Calculated properties

[Boltzmann equation in r2SCAN, with Mg's mass set to 63.5] wurtzite MgSe, temperature: 300, mass of: Mg, mass: 63.5: share of the lattice thermal conductivity that is tunnelling between modes at 300 K by the Boltzmann equation in r2SCAN, with one element's mass changed = 0.30 %, share of the heat-carrying phonons' scattering that is by four-phonon collisions at 300 K by the Boltzmann equation in r2SCAN, with one element's mass changed = 16.1 %, free path beyond which half of the heat is carried at 300 K by the Boltzmann equation in r2SCAN, with one element's mass changed = 76.4 nm, lattice thermal conductivity along a at 300 K by the Boltzmann equation in r2SCAN, with one element's mass changed = 17.08 W/(m K), lattice thermal conductivity along b at 300 K by the Boltzmann equation in r2SCAN, with one element's mass changed = 17.08 W/(m K), lattice thermal conductivity along c at 300 K by the Boltzmann equation in r2SCAN, with one element's mass changed = 17.66 W/(m K)
[Boltzmann equation in r2SCAN, with Cd's mass set to 24] Sr6CdZrB6O18 (R-3), temperature: 300, mass of: Cd, mass: 24.0: share of the lattice thermal conductivity that is tunnelling between modes at 300 K by the Boltzmann equation in r2SCAN, with one element's mass changed = 33.66 %, share of the heat-carrying phonons' scattering that is by four-phonon collisions at 300 K by the Boltzmann equation in r2SCAN, with one element's mass changed = 11.1 %, free path beyond which half of the heat is carried at 300 K by the Boltzmann equation in r2SCAN, with one element's mass changed = 11.8 nm, lattice thermal conductivity along a at 300 K by the Boltzmann equation in r2SCAN, with one element's mass changed = 1.30 W/(m K), lattice thermal conductivity along b at 300 K by the Boltzmann equation in r2SCAN, with one element's mass changed = 1.30 W/(m K), lattice thermal conductivity along c at 300 K by the Boltzmann equation in r2SCAN, with one element's mass changed = 1.69 W/(m K)
[Boltzmann equation in r2SCAN, with Lu's mass set to 57.8] ZrLu2O5 (Cmcm), temperature: 300, mass of: Lu, mass: 57.8: share of the lattice thermal conductivity that is tunnelling between modes at 300 K by the Boltzmann equation in r2SCAN, with one element's mass changed = 3.51 %, share of the heat-carrying phonons' scattering that is by four-phonon collisions at 300 K by the Boltzmann equation in r2SCAN, with one element's mass changed = 6.7 %, free path beyond which half of the heat is carried at 300 K by the Boltzmann equation in r2SCAN, with one element's mass changed = 65.7 nm, lattice thermal conductivity along a at 300 K by the Boltzmann equation in r2SCAN, with one element's mass changed = 13.68 W/(m K), lattice thermal conductivity along b at 300 K by the Boltzmann equation in r2SCAN, with one element's mass changed = 10.07 W/(m K), lattice thermal conductivity along c at 300 K by the Boltzmann equation in r2SCAN, with one element's mass changed = 15.30 W/(m K)
[Boltzmann equation in r2SCAN, with Al's mass set to 127.6] AlIn3O6 (R-3), temperature: 300, mass of: Al, mass: 127.6: share of the lattice thermal conductivity that is tunnelling between modes at 300 K by the Boltzmann equation in r2SCAN, with one element's mass changed = 4.96 %, share of the heat-carrying phonons' scattering that is by four-phonon collisions at 300 K by the Boltzmann equation in r2SCAN, with one element's mass changed = 2.9 %, free path beyond which half of the heat is carried at 300 K by the Boltzmann equation in r2SCAN, with one element's mass changed = 114.8 nm, lattice thermal conductivity along a at 300 K by the Boltzmann equation in r2SCAN, with one element's mass changed = 12.61 W/(m K), lattice thermal conductivity along b at 300 K by the Boltzmann equation in r2SCAN, with one element's mass changed = 12.61 W/(m K), lattice thermal conductivity along c at 300 K by the Boltzmann equation in r2SCAN, with one element's mass changed = 10.80 W/(m K)
[Boltzmann equation in r2SCAN, with Cd's mass set to 200.6] ZnCd2S3 (Cmc21), temperature: 300, mass of: Cd, mass: 200.6: share of the lattice thermal conductivity that is tunnelling between modes at 300 K by the Boltzmann equation in r2SCAN, with one element's mass changed = 1.27 %, share of the heat-carrying phonons' scattering that is by four-phonon collisions at 300 K by the Boltzmann equation in r2SCAN, with one element's mass changed = 17.5 %, free path beyond which half of the heat is carried at 300 K by the Boltzmann equation in r2SCAN, with one element's mass changed = 204.4 nm, lattice thermal conductivity along a at 300 K by the Boltzmann equation in r2SCAN, with one element's mass changed = 5.30 W/(m K), lattice thermal conductivity along b at 300 K by the Boltzmann equation in r2SCAN, with one element's mass changed = 5.58 W/(m K), lattice thermal conductivity along c at 300 K by the Boltzmann equation in r2SCAN, with one element's mass changed = 6.08 W/(m K)
[Boltzmann equation in r2SCAN, with K's mass set to 2] GaKSb4 (Pnma), temperature: 300, mass of: K, mass: 2.0: share of the lattice thermal conductivity that is tunnelling between modes at 300 K by the Boltzmann equation in r2SCAN, with one element's mass changed = 1.80 %, share of the heat-carrying phonons' scattering that is by four-phonon collisions at 300 K by the Boltzmann equation in r2SCAN, with one element's mass changed = 13.2 %, free path beyond which half of the heat is carried at 300 K by the Boltzmann equation in r2SCAN, with one element's mass changed = 34.7 nm, lattice thermal conductivity along a at 300 K by the Boltzmann equation in r2SCAN, with one element's mass changed = 1.25 W/(m K), lattice thermal conductivity along b at 300 K by the Boltzmann equation in r2SCAN, with one element's mass changed = 6.06 W/(m K), lattice thermal conductivity along c at 300 K by the Boltzmann equation in r2SCAN, with one element's mass changed = 1.36 W/(m K)
[Boltzmann equation in r2SCAN, with O's mass set to 4] hexagonal La2O2S (P-3m1), temperature: 300, grain: 20, mass of: O, mass: 4.0: share of the lattice thermal conductivity that is tunnelling between modes at 300 K by the Boltzmann equation in r2SCAN, with one element's mass changed = 1.00 %, share of the heat-carrying phonons' scattering that is by four-phonon collisions at 300 K by the Boltzmann equation in r2SCAN, with one element's mass changed = 5.0 %, free path beyond which half of the heat is carried at 300 K by the Boltzmann equation in r2SCAN, with one element's mass changed = 45.9 nm, lattice thermal conductivity along a at 300 K by the Boltzmann equation in r2SCAN, with one element's mass changed = 18.12 W/(m K), lattice thermal conductivity along b at 300 K by the Boltzmann equation in r2SCAN, with one element's mass changed = 18.12 W/(m K), lattice thermal conductivity along c at 300 K by the Boltzmann equation in r2SCAN, with one element's mass changed = 11.93 W/(m K)
[Boltzmann equation in r2SCAN, with Te's mass set to 32] GeTe2O6 (P21/c), temperature: 300, mass of: Te, mass: 32.0: share of the lattice thermal conductivity that is tunnelling between modes at 300 K by the Boltzmann equation in r2SCAN, with one element's mass changed = 3.12 %, share of the heat-carrying phonons' scattering that is by four-phonon collisions at 300 K by the Boltzmann equation in r2SCAN, with one element's mass changed = 6.9 %, free path beyond which half of the heat is carried at 300 K by the Boltzmann equation in r2SCAN, with one element's mass changed = 49.0 nm, lattice thermal conductivity along a at 300 K by the Boltzmann equation in r2SCAN, with one element's mass changed = 12.17 W/(m K), lattice thermal conductivity along b at 300 K by the Boltzmann equation in r2SCAN, with one element's mass changed = 5.83 W/(m K), lattice thermal conductivity along c at 300 K by the Boltzmann equation in r2SCAN, with one element's mass changed = 8.87 W/(m K)
[Boltzmann equation in r2SCAN, with Al's mass set to 69.7] half-Heusler AlLiSi, temperature: 300, mass of: Al, mass: 69.7: share of the lattice thermal conductivity that is tunnelling between modes at 300 K by the Boltzmann equation in r2SCAN, with one element's mass changed = 0.56 %, share of the heat-carrying phonons' scattering that is by four-phonon collisions at 300 K by the Boltzmann equation in r2SCAN, with one element's mass changed = 4.4 %, free path beyond which half of the heat is carried at 300 K by the Boltzmann equation in r2SCAN, with one element's mass changed = 250.9 nm, lattice thermal conductivity along a at 300 K by the Boltzmann equation in r2SCAN, with one element's mass changed = 17.73 W/(m K), lattice thermal conductivity along b at 300 K by the Boltzmann equation in r2SCAN, with one element's mass changed = 17.73 W/(m K), lattice thermal conductivity along c at 300 K by the Boltzmann equation in r2SCAN, with one element's mass changed = 17.73 W/(m K)
[Boltzmann equation in r2SCAN, with W's mass set to 127.6] WIn6O12 (R-3), temperature: 300, mass of: W, mass: 127.6: share of the lattice thermal conductivity that is tunnelling between modes at 300 K by the Boltzmann equation in r2SCAN, with one element's mass changed = 20.00 %, share of the heat-carrying phonons' scattering that is by four-phonon collisions at 300 K by the Boltzmann equation in r2SCAN, with one element's mass changed = 7.0 %, free path beyond which half of the heat is carried at 300 K by the Boltzmann equation in r2SCAN, with one element's mass changed = 38.2 nm, lattice thermal conductivity along a at 300 K by the Boltzmann equation in r2SCAN, with one element's mass changed = 3.08 W/(m K), lattice thermal conductivity along b at 300 K by the Boltzmann equation in r2SCAN, with one element's mass changed = 3.08 W/(m K), lattice thermal conductivity along c at 300 K by the Boltzmann equation in r2SCAN, with one element's mass changed = 4.06 W/(m K)
[Boltzmann equation in r2SCAN+rVV10, with Mg's mass set to 112.4] CdMg4Se5 (I-4), temperature: 300, mass of: Mg, mass: 112.4: share of the lattice thermal conductivity that is tunnelling between modes at 300 K by the Boltzmann equation in r2SCAN, with one element's mass changed = 1.65 %, share of the heat-carrying phonons' scattering that is by four-phonon collisions at 300 K by the Boltzmann equation in r2SCAN, with one element's mass changed = 17.5 %, free path beyond which half of the heat is carried at 300 K by the Boltzmann equation in r2SCAN, with one element's mass changed = 191.6 nm, lattice thermal conductivity along a at 300 K by the Boltzmann equation in r2SCAN, with one element's mass changed = 10.48 W/(m K), lattice thermal conductivity along b at 300 K by the Boltzmann equation in r2SCAN, with one element's mass changed = 10.48 W/(m K), lattice thermal conductivity along c at 300 K by the Boltzmann equation in r2SCAN, with one element's mass changed = 9.40 W/(m K)
[Boltzmann equation in r2SCAN, with Si's mass set to 65.4] chalcopyrite ZnSiAs2, temperature: 300, grain: 20, mass of: Si, mass: 65.4: share of the lattice thermal conductivity that is tunnelling between modes at 300 K by the Boltzmann equation in r2SCAN, with one element's mass changed = 0.87 %, share of the heat-carrying phonons' scattering that is by four-phonon collisions at 300 K by the Boltzmann equation in r2SCAN, with one element's mass changed = 7.7 %, free path beyond which half of the heat is carried at 300 K by the Boltzmann equation in r2SCAN, with one element's mass changed = 247.9 nm, lattice thermal conductivity along a at 300 K by the Boltzmann equation in r2SCAN, with one element's mass changed = 21.93 W/(m K), lattice thermal conductivity along b at 300 K by the Boltzmann equation in r2SCAN, with one element's mass changed = 21.93 W/(m K), lattice thermal conductivity along c at 300 K by the Boltzmann equation in r2SCAN, with one element's mass changed = 21.81 W/(m K)
[Boltzmann equation in r2SCAN, with Ge's mass set to 118.7] MgGe2O5 (Cmcm), temperature: 300, grain: 20, mass of: Ge, mass: 118.7: share of the lattice thermal conductivity that is tunnelling between modes at 300 K by the Boltzmann equation in r2SCAN, with one element's mass changed = 9.34 %, share of the heat-carrying phonons' scattering that is by four-phonon collisions at 300 K by the Boltzmann equation in r2SCAN, with one element's mass changed = 11.5 %, free path beyond which half of the heat is carried at 300 K by the Boltzmann equation in r2SCAN, with one element's mass changed = 52.6 nm, lattice thermal conductivity along a at 300 K by the Boltzmann equation in r2SCAN, with one element's mass changed = 5.44 W/(m K), lattice thermal conductivity along b at 300 K by the Boltzmann equation in r2SCAN, with one element's mass changed = 5.94 W/(m K), lattice thermal conductivity along c at 300 K by the Boltzmann equation in r2SCAN, with one element's mass changed = 6.08 W/(m K)
[Boltzmann equation in r2SCAN, with Mg's mass set to 40.1] Mg3SiO5 (P63mc), temperature: 300, mass of: Mg, mass: 40.1: share of the lattice thermal conductivity that is tunnelling between modes at 300 K by the Boltzmann equation in r2SCAN, with one element's mass changed = 38.72 %, share of the heat-carrying phonons' scattering that is by four-phonon collisions at 300 K by the Boltzmann equation in r2SCAN, with one element's mass changed = 13.7 %, free path beyond which half of the heat is carried at 300 K by the Boltzmann equation in r2SCAN, with one element's mass changed = 2.2 nm, lattice thermal conductivity along a at 300 K by the Boltzmann equation in r2SCAN, with one element's mass changed = 1.61 W/(m K), lattice thermal conductivity along b at 300 K by the Boltzmann equation in r2SCAN, with one element's mass changed = 1.61 W/(m K), lattice thermal conductivity along c at 300 K by the Boltzmann equation in r2SCAN, with one element's mass changed = 2.16 W/(m K)
[Boltzmann equation in r2SCAN+rVV10, with Hg's mass set to 24.3] Mg2HgTe3 (Imm2), temperature: 300, mass of: Hg, mass: 24.3: share of the lattice thermal conductivity that is tunnelling between modes at 300 K by the Boltzmann equation in r2SCAN, with one element's mass changed = 2.63 %, share of the heat-carrying phonons' scattering that is by four-phonon collisions at 300 K by the Boltzmann equation in r2SCAN, with one element's mass changed = 30.4 %, free path beyond which half of the heat is carried at 300 K by the Boltzmann equation in r2SCAN, with one element's mass changed = 110.2 nm, lattice thermal conductivity along a at 300 K by the Boltzmann equation in r2SCAN, with one element's mass changed = 4.39 W/(m K), lattice thermal conductivity along b at 300 K by the Boltzmann equation in r2SCAN, with one element's mass changed = 3.54 W/(m K), lattice thermal conductivity along c at 300 K by the Boltzmann equation in r2SCAN, with one element's mass changed = 3.86 W/(m K)
[Boltzmann equation in r2SCAN, with Zn's mass set to 9] Zn2Sn2AsP3 (C2), temperature: 300, mass of: Zn, mass: 9.0: share of the lattice thermal conductivity that is tunnelling between modes at 300 K by the Boltzmann equation in r2SCAN, with one element's mass changed = 0.23 %, share of the heat-carrying phonons' scattering that is by four-phonon collisions at 300 K by the Boltzmann equation in r2SCAN, with one element's mass changed = 6.7 %, free path beyond which half of the heat is carried at 300 K by the Boltzmann equation in r2SCAN, with one element's mass changed = 352.5 nm, lattice thermal conductivity along a at 300 K by the Boltzmann equation in r2SCAN, with one element's mass changed = 23.59 W/(m K), lattice thermal conductivity along b at 300 K by the Boltzmann equation in r2SCAN, with one element's mass changed = 20.96 W/(m K), lattice thermal conductivity along c at 300 K by the Boltzmann equation in r2SCAN, with one element's mass changed = 23.03 W/(m K)
[Boltzmann equation in r2SCAN, with Hg's mass set to 112.4] HgGeN2 (Pna21), temperature: 300, mass of: Hg, mass: 112.4: share of the lattice thermal conductivity that is tunnelling between modes at 300 K by the Boltzmann equation in r2SCAN, with one element's mass changed = 2.83 %, share of the heat-carrying phonons' scattering that is by four-phonon collisions at 300 K by the Boltzmann equation in r2SCAN, with one element's mass changed = 15.2 %, free path beyond which half of the heat is carried at 300 K by the Boltzmann equation in r2SCAN, with one element's mass changed = 95.9 nm, lattice thermal conductivity along a at 300 K by the Boltzmann equation in r2SCAN, with one element's mass changed = 5.15 W/(m K), lattice thermal conductivity along b at 300 K by the Boltzmann equation in r2SCAN, with one element's mass changed = 5.79 W/(m K), lattice thermal conductivity along c at 300 K by the Boltzmann equation in r2SCAN, with one element's mass changed = 5.64 W/(m K)
[Boltzmann equation in r2SCAN, with Zn's mass set to 200.6] defect chalcopyrite ZnGa2S4 (I-4), temperature: 300, mass of: Zn, mass: 200.6: share of the lattice thermal conductivity that is tunnelling between modes at 300 K by the Boltzmann equation in r2SCAN, with one element's mass changed = 0.57 %, share of the heat-carrying phonons' scattering that is by four-phonon collisions at 300 K by the Boltzmann equation in r2SCAN, with one element's mass changed = 7.2 %, free path beyond which half of the heat is carried at 300 K by the Boltzmann equation in r2SCAN, with one element's mass changed = 218.9 nm, lattice thermal conductivity along a at 300 K by the Boltzmann equation in r2SCAN, with one element's mass changed = 9.28 W/(m K), lattice thermal conductivity along b at 300 K by the Boltzmann equation in r2SCAN, with one element's mass changed = 9.28 W/(m K), lattice thermal conductivity along c at 300 K by the Boltzmann equation in r2SCAN, with one element's mass changed = 9.91 W/(m K)
[Boltzmann equation in r2SCAN, with Ba's mass set to 34.3] GaYBa2Te5 (Cmc21), temperature: 300, mass of: Ba, mass: 34.3: share of the lattice thermal conductivity that is tunnelling between modes at 300 K by the Boltzmann equation in r2SCAN, with one element's mass changed = 6.90 %, share of the heat-carrying phonons' scattering that is by four-phonon collisions at 300 K by the Boltzmann equation in r2SCAN, with one element's mass changed = 7.1 %, free path beyond which half of the heat is carried at 300 K by the Boltzmann equation in r2SCAN, with one element's mass changed = 27.3 nm, lattice thermal conductivity along a at 300 K by the Boltzmann equation in r2SCAN, with one element's mass changed = 2.95 W/(m K), lattice thermal conductivity along b at 300 K by the Boltzmann equation in r2SCAN, with one element's mass changed = 0.71 W/(m K), lattice thermal conductivity along c at 300 K by the Boltzmann equation in r2SCAN, with one element's mass changed = 0.87 W/(m K)
[Boltzmann equation in r2SCAN, with S's mass set to 16] olivine-type Mg2SiS4 (Pnma), temperature: 300, mass of: S, mass: 16.0: share of the lattice thermal conductivity that is tunnelling between modes at 300 K by the Boltzmann equation in r2SCAN, with one element's mass changed = 7.00 %, share of the heat-carrying phonons' scattering that is by four-phonon collisions at 300 K by the Boltzmann equation in r2SCAN, with one element's mass changed = 5.0 %, free path beyond which half of the heat is carried at 300 K by the Boltzmann equation in r2SCAN, with one element's mass changed = 43.2 nm, lattice thermal conductivity along a at 300 K by the Boltzmann equation in r2SCAN, with one element's mass changed = 3.89 W/(m K), lattice thermal conductivity along b at 300 K by the Boltzmann equation in r2SCAN, with one element's mass changed = 5.37 W/(m K), lattice thermal conductivity along c at 300 K by the Boltzmann equation in r2SCAN, with one element's mass changed = 7.50 W/(m K)
[Boltzmann equation in r2SCAN, with Si's mass set to 72.6] orthorhombic antiperovskite Sr3SiO, temperature: 300, mass of: Si, mass: 72.6: share of the lattice thermal conductivity that is tunnelling between modes at 300 K by the Boltzmann equation in r2SCAN, with one element's mass changed = 15.78 %, share of the heat-carrying phonons' scattering that is by four-phonon collisions at 300 K by the Boltzmann equation in r2SCAN, with one element's mass changed = 11.4 %, free path beyond which half of the heat is carried at 300 K by the Boltzmann equation in r2SCAN, with one element's mass changed = 7.5 nm, lattice thermal conductivity along a at 300 K by the Boltzmann equation in r2SCAN, with one element's mass changed = 1.86 W/(m K), lattice thermal conductivity along b at 300 K by the Boltzmann equation in r2SCAN, with one element's mass changed = 2.01 W/(m K), lattice thermal conductivity along c at 300 K by the Boltzmann equation in r2SCAN, with one element's mass changed = 2.06 W/(m K)
[Boltzmann equation in r2SCAN, with Al's mass set to 92.3] chalcopyrite AlAgTe2, temperature: 300, grain: 50, mass of: Al, mass: 92.3: share of the lattice thermal conductivity that is tunnelling between modes at 300 K by the Boltzmann equation in r2SCAN, with one element's mass changed = 4.39 %, share of the heat-carrying phonons' scattering that is by four-phonon collisions at 300 K by the Boltzmann equation in r2SCAN, with one element's mass changed = 23.1 %, free path beyond which half of the heat is carried at 300 K by the Boltzmann equation in r2SCAN, with one element's mass changed = 96.4 nm, lattice thermal conductivity along a at 300 K by the Boltzmann equation in r2SCAN, with one element's mass changed = 1.85 W/(m K), lattice thermal conductivity along b at 300 K by the Boltzmann equation in r2SCAN, with one element's mass changed = 1.85 W/(m K), lattice thermal conductivity along c at 300 K by the Boltzmann equation in r2SCAN, with one element's mass changed = 1.87 W/(m K)
[Boltzmann equation in r2SCAN, with Sb's mass set to 209] ZrSbO4 (P-1), temperature: 300, mass of: Sb, mass: 209.0: share of the lattice thermal conductivity that is tunnelling between modes at 300 K by the Boltzmann equation in r2SCAN, with one element's mass changed = 30.60 %, share of the heat-carrying phonons' scattering that is by four-phonon collisions at 300 K by the Boltzmann equation in r2SCAN, with one element's mass changed = 20.0 %, free path beyond which half of the heat is carried at 300 K by the Boltzmann equation in r2SCAN, with one element's mass changed = 8.7 nm, lattice thermal conductivity along a at 300 K by the Boltzmann equation in r2SCAN, with one element's mass changed = 1.98 W/(m K), lattice thermal conductivity along b at 300 K by the Boltzmann equation in r2SCAN, with one element's mass changed = 1.73 W/(m K), lattice thermal conductivity along c at 300 K by the Boltzmann equation in r2SCAN, with one element's mass changed = 1.70 W/(m K)
[Boltzmann equation in r2SCAN, with Ge's mass set to 28.1] orthorhombic MgGeN2 (Pna21), temperature: 300, grain: 20, mass of: Ge, mass: 28.1: share of the lattice thermal conductivity that is tunnelling between modes at 300 K by the Boltzmann equation in r2SCAN, with one element's mass changed = 0.48 %, share of the heat-carrying phonons' scattering that is by four-phonon collisions at 300 K by the Boltzmann equation in r2SCAN, with one element's mass changed = 2.2 %, free path beyond which half of the heat is carried at 300 K by the Boltzmann equation in r2SCAN, with one element's mass changed = 221.6 nm, lattice thermal conductivity along a at 300 K by the Boltzmann equation in r2SCAN, with one element's mass changed = 76.49 W/(m K), lattice thermal conductivity along b at 300 K by the Boltzmann equation in r2SCAN, with one element's mass changed = 76.67 W/(m K), lattice thermal conductivity along c at 300 K by the Boltzmann equation in r2SCAN, with one element's mass changed = 78.52 W/(m K)
[Boltzmann equation in r2SCAN, with Ga's mass set to 300] GaGeO3 (P-31m), temperature: 300, mass of: Ga, mass: 300.0: share of the lattice thermal conductivity that is tunnelling between modes at 300 K by the Boltzmann equation in r2SCAN, with one element's mass changed = 1.42 %, share of the heat-carrying phonons' scattering that is by four-phonon collisions at 300 K by the Boltzmann equation in r2SCAN, with one element's mass changed = 4.0 %, free path beyond which half of the heat is carried at 300 K by the Boltzmann equation in r2SCAN, with one element's mass changed = 419.5 nm, lattice thermal conductivity along a at 300 K by the Boltzmann equation in r2SCAN, with one element's mass changed = 23.09 W/(m K), lattice thermal conductivity along b at 300 K by the Boltzmann equation in r2SCAN, with one element's mass changed = 23.09 W/(m K), lattice thermal conductivity along c at 300 K by the Boltzmann equation in r2SCAN, with one element's mass changed = 15.86 W/(m K)
[Boltzmann equation in r2SCAN, with Al's mass set to 300] Al2Si2O7 (C2/c), temperature: 300, mass of: Al, mass: 300.0: share of the lattice thermal conductivity that is tunnelling between modes at 300 K by the Boltzmann equation in r2SCAN, with one element's mass changed = 1.31 %, share of the heat-carrying phonons' scattering that is by four-phonon collisions at 300 K by the Boltzmann equation in r2SCAN, with one element's mass changed = 4.4 %, free path beyond which half of the heat is carried at 300 K by the Boltzmann equation in r2SCAN, with one element's mass changed = 253.7 nm, lattice thermal conductivity along a at 300 K by the Boltzmann equation in r2SCAN, with one element's mass changed = 15.19 W/(m K), lattice thermal conductivity along b at 300 K by the Boltzmann equation in r2SCAN, with one element's mass changed = 16.67 W/(m K), lattice thermal conductivity along c at 300 K by the Boltzmann equation in r2SCAN, with one element's mass changed = 17.99 W/(m K)
[Boltzmann equation in r2SCAN+rVV10, with Se's mass set to 127.6] Mg4ZnSe5 (R3m), temperature: 300, grain: 20, mass of: Se, mass: 127.6: share of the lattice thermal conductivity that is tunnelling between modes at 300 K by the Boltzmann equation in r2SCAN, with one element's mass changed = 1.07 %, share of the heat-carrying phonons' scattering that is by four-phonon collisions at 300 K by the Boltzmann equation in r2SCAN, with one element's mass changed = 14.0 %, free path beyond which half of the heat is carried at 300 K by the Boltzmann equation in r2SCAN, with one element's mass changed = 61.9 nm, lattice thermal conductivity along a at 300 K by the Boltzmann equation in r2SCAN, with one element's mass changed = 13.98 W/(m K), lattice thermal conductivity along b at 300 K by the Boltzmann equation in r2SCAN, with one element's mass changed = 13.98 W/(m K), lattice thermal conductivity along c at 300 K by the Boltzmann equation in r2SCAN, with one element's mass changed = 11.25 W/(m K)
[Boltzmann equation in r2SCAN, with Hf's mass set to 47.9] HfIn2O5 (Pnma), temperature: 300, mass of: Hf, mass: 47.9: share of the lattice thermal conductivity that is tunnelling between modes at 300 K by the Boltzmann equation in r2SCAN, with one element's mass changed = 29.46 %, share of the heat-carrying phonons' scattering that is by four-phonon collisions at 300 K by the Boltzmann equation in r2SCAN, with one element's mass changed = 9.9 %, free path beyond which half of the heat is carried at 300 K by the Boltzmann equation in r2SCAN, with one element's mass changed = 15.5 nm, lattice thermal conductivity along a at 300 K by the Boltzmann equation in r2SCAN, with one element's mass changed = 2.92 W/(m K), lattice thermal conductivity along b at 300 K by the Boltzmann equation in r2SCAN, with one element's mass changed = 2.87 W/(m K), lattice thermal conductivity along c at 300 K by the Boltzmann equation in r2SCAN, with one element's mass changed = 2.21 W/(m K)
[Boltzmann equation in r2SCAN+rVV10, with In's mass set to 27] InCuTe2 (I-42d), temperature: 300, mass of: In, mass: 27.0: share of the lattice thermal conductivity that is tunnelling between modes at 300 K by the Boltzmann equation in r2SCAN, with one element's mass changed = 1.21 %, share of the heat-carrying phonons' scattering that is by four-phonon collisions at 300 K by the Boltzmann equation in r2SCAN, with one element's mass changed = 19.3 %, free path beyond which half of the heat is carried at 300 K by the Boltzmann equation in r2SCAN, with one element's mass changed = 174.2 nm, lattice thermal conductivity along a at 300 K by the Boltzmann equation in r2SCAN, with one element's mass changed = 9.15 W/(m K), lattice thermal conductivity along b at 300 K by the Boltzmann equation in r2SCAN, with one element's mass changed = 9.15 W/(m K), lattice thermal conductivity along c at 300 K by the Boltzmann equation in r2SCAN, with one element's mass changed = 8.67 W/(m K)
[Boltzmann equation in r2SCAN, with Cd's mass set to 200.6] CdMgTe2 (I-42d), temperature: 300, mass of: Cd, mass: 200.6: share of the lattice thermal conductivity that is tunnelling between modes at 300 K by the Boltzmann equation in r2SCAN, with one element's mass changed = 1.93 %, share of the heat-carrying phonons' scattering that is by four-phonon collisions at 300 K by the Boltzmann equation in r2SCAN, with one element's mass changed = 18.4 %, free path beyond which half of the heat is carried at 300 K by the Boltzmann equation in r2SCAN, with one element's mass changed = 169.8 nm, lattice thermal conductivity along a at 300 K by the Boltzmann equation in r2SCAN, with one element's mass changed = 3.45 W/(m K), lattice thermal conductivity along b at 300 K by the Boltzmann equation in r2SCAN, with one element's mass changed = 3.45 W/(m K), lattice thermal conductivity along c at 300 K by the Boltzmann equation in r2SCAN, with one element's mass changed = 3.36 W/(m K)
[Boltzmann equation in r2SCAN, with Be's mass set to 65.4] chalcopyrite BeSiAs2, temperature: 300, mass of: Be, mass: 65.4: share of the lattice thermal conductivity that is tunnelling between modes at 300 K by the Boltzmann equation in r2SCAN, with one element's mass changed = 0.49 %, share of the heat-carrying phonons' scattering that is by four-phonon collisions at 300 K by the Boltzmann equation in r2SCAN, with one element's mass changed = 6.6 %, free path beyond which half of the heat is carried at 300 K by the Boltzmann equation in r2SCAN, with one element's mass changed = 224.5 nm, lattice thermal conductivity along a at 300 K by the Boltzmann equation in r2SCAN, with one element's mass changed = 45.27 W/(m K), lattice thermal conductivity along b at 300 K by the Boltzmann equation in r2SCAN, with one element's mass changed = 45.27 W/(m K), lattice thermal conductivity along c at 300 K by the Boltzmann equation in r2SCAN, with one element's mass changed = 43.22 W/(m K)
[Boltzmann equation in r2SCAN, with Se's mass set to 127.6] Ga2Cu2TeSe3 (C2), temperature: 300, mass of: Se, mass: 127.6: share of the lattice thermal conductivity that is tunnelling between modes at 300 K by the Boltzmann equation in r2SCAN, with one element's mass changed = 1.12 %, share of the heat-carrying phonons' scattering that is by four-phonon collisions at 300 K by the Boltzmann equation in r2SCAN, with one element's mass changed = 16.2 %, free path beyond which half of the heat is carried at 300 K by the Boltzmann equation in r2SCAN, with one element's mass changed = 129.1 nm, lattice thermal conductivity along a at 300 K by the Boltzmann equation in r2SCAN, with one element's mass changed = 8.72 W/(m K), lattice thermal conductivity along b at 300 K by the Boltzmann equation in r2SCAN, with one element's mass changed = 7.89 W/(m K), lattice thermal conductivity along c at 300 K by the Boltzmann equation in r2SCAN, with one element's mass changed = 8.31 W/(m K)